hybrid DFT (HSE06) gives La$_4$Cu$_4$O$_4$SeS$_3$ (P4mm, no. 99) a calculated band gap including spin-orbit coupling of 2.84 eV.
DFT (r2SCAN) gives VCo$_4$Pt (P6/mmm, no. 191) a DOS at E$_F$ with SOC of 0.83 per eV per atom and a SOC-corrected cohesive energy of 4.81 eV per atom.
DFT (r2SCAN) predicts that stannite Ag$_2$CdSnSe$_4$ has a band gap E$_g$ neglecting spin-orbit coupling (r2SCAN) of 0.18 eV.
r2SCAN shifted to the HSE06 gap gives SrCe$_2$PN$_5$ (I4/mcm, no. 140) a refractive index n (λ → ∞) of 3.04, an optical permittivity ε$_{opt}$ of 9.24, a refractive index at 589 nm of 3.87, a zero-frequency electronic birefringence Δn(0) of 0.223, a birefringence value (Δn) at λ = 589 nm of 0.538 and a direct optical absorption onset E$_{onset}$ at 1 μm⁻¹ of 1.84 eV.
DFT (r2SCAN) predicts that Er6Ni2Sn (Immm) has a stiffness matrix element C$_{44}$ of 28.2 GPa, a stiffness matrix element C$_{55}$ of 27.9 GPa and a stiffness matrix element C$_{66}$ of 30.7 GPa.
DFT (r2SCAN) gives CsAlTiO$_4$ (Imm2, no. 44) an energy separation between the two highest valence bands of 0.02 eV.
r2SCAN+rVV10 predicts that Sr5PbBr12 (C2/m) has a mean atomic volume of 36.1 Å³ per atom.
DFT (r2SCAN) predicts that ZnGa$_6$Al$_{12}$ (R$\bar{3}$, no. 148) has an EFG tensor eigenvalue V$_{zz}$ for Zn of -1.52 ×10²¹ V/m², a Zn-site field-gradient asymmetry parameter of 0.00, a size of the Zn NMR quadrupolar coupling C$_Q$ of 4.47 MHz, a max. NQR freq. (Zn) of 1.34 MHz, an EFG tensor eigenvalue V$_{zz}$ for Ga of 2.52 ×10²¹ V/m² and a Ga-site field-gradient asymmetry parameter of 0.66.
hybrid DFT (HSE06) predicts that epsilon-VO(PO4) (Cc) has a calculated VBM–CBM gap of 3.31 eV.
r2SCAN+U gives CuMnPtO6 (C2/c) a ΔE$_f$ of -0.91 eV per atom.
DFT (r2SCAN) predicts that BaScReO6 (P312) has a convex hull distance ΔE$_{hull}$ of 66 meV per atom, a cohesive energy E$_c$ of 6.14 eV per atom, a density of 5.55 g/cm3 and a SOC-corrected formation energy of -2.723 eV per atom.
DFT (r2SCAN) gives Lu2Ni2In (P4/mbm) an EFG tensor eigenvalue V$_{zz}$ for Lu of 11.6 ×10²¹ V/m², a Lu-site field-gradient asymmetry parameter of 0.21, a size of the Lu NMR quadrupolar coupling C$_Q$ of 981 MHz, a max. NQR freq. (Lu) of 209 MHz, an EFG tensor eigenvalue V$_{zz}$ for Ni of 6.68 ×10²¹ V/m² and a Ni-site field-gradient asymmetry parameter of 0.17.
r2SCAN+rVV10 gives CuPCl (R-3m) a d$_{NN}$(Cu–P) of 2.11 Å and a d$_{NN}$(Cu–Cl) of 2.31 Å.
r2SCAN+U gives Ag$_2$Ni$_3$F$_8$ (C2/m, no. 12) a d$_{NN}$(Ni–F) of 1.98 Å and a d$_{NN}$(Ag–F) of 2.35 Å.
r2SCAN+rVV10 gives C$_{36}$H$_{28}$N$_2$NiO$_2$ (P$\bar{1}$, no. 2) a size of the Ni NMR quadrupolar coupling C$_Q$ of 60.8 MHz, a max. NQR freq. (Ni) of 31.7 MHz, an EFG tensor eigenvalue V$_{zz}$ for O of 11.9 ×10²¹ V/m², an O-site field-gradient asymmetry parameter of 0.50, a size of the O NMR quadrupolar coupling C$_Q$ of 7.35 MHz and a max. NQR freq. (O) of 2.11 MHz.
r2SCAN shifted to the HSE06 gap with spin–orbit coupling gives PbHfF$_6$ (Cmme, no. 67) a direct optical absorption onset E$_{onset}$ at 1 μm⁻¹ of 6.23 eV, a calculated E$_{onset}$ − E$_g$ of 0.18 eV, a direct optical absorption onset E$_{onset}$ at 10 μm⁻¹ of 6.42 eV, an absorption coefficient at 589 nm from direct transitions of 0.00 per μm and a limiting efficiency of a 0.5-micrometre-thick solar cell based on the direct absorption spectrum of 0.0 %.